Calculated properties

| formula | symmetry | method | result |
|---|---|---|---|
| Mo4Cr4Tc4Si23 | P1 | HSE06 | theoretical minimum direct band gap 0.90 eV; theoretical band gap with SOC 0.67 eV |
| As2SiSr | I-42d, no. 122 | r²SCAN | magnetization M 0.00 Bohr magnetons per atom |
| H3O6ScW | P6_3, no. 173 | r2SCAN+rVV10 | E_f -2.16 eV/atom |
| GdHfKO4 | P-42_1m, no. 113 | r²SCAN | E_f -3.34 eV/atom |
| (1 0 2)-oriented CLa3Sb surface | Pnma, no. 62 | r²SCAN | surface energy 0.79 J/m2 |
| Cs2GaKSb2 | Ibam, no. 72 | r2SCAN+rVV10 | E_f -0.58 eV/atom |
| IrO4Ti | Cmmm, no. 65 | SCAN | maximum atomic magnetic moment μ_max 0.26 μ_B; J_s 0.00 T; abs(P(E_F)) 0.00 %; min(E_non-FM) − E_FM -11 meV per magnetic atom |
| C12CrFe11O36 | P-1, no. 2 | r2SCAN+U | density ρ 3.90 g/cm3; energy relative to the most stable decomposition products 13 meV/atom |
| As3Be2PSi2 | C2, no. 5 | HSE06 with spin-orbit coupling where it matters, at 300 K | valence-band DOS effective mass m_d* from HSE06 0.54 m₀ |
| Ge2NiO6 | Pnma, no. 62 | r²SCAN | E_f -1.49 eV/atom |
| N9Sc5Zn6 | R-3m, no. 166 | r²SCAN | density ρ 5.42 g/cm3; energy relative to the most stable decomposition products 9 meV/atom; atomisation energy per atom 4.69 eV/atom |
| příbramite (CuSbSe2) | Pnma, no. 62 | r2SCAN+rVV10 | magnetization M 0.00 Bohr magnetons per atom |